Computed values

ordered Si0.5Ge0.5 (P-6m2) was studied in optB88-vdW, where its polycrystalline shear modulus in the Voigt-Reuss-Hill approximation equals 54.55 GPa, its Young's modulus (Voigt–Reuss–Hill average) equals 130.2 GPa, its stiffness matrix element C11 equals 153.2 GPa, its stiffness matrix element C12 equals 37.08 GPa and its stiffness matrix element C13 equals 20.45 GPa.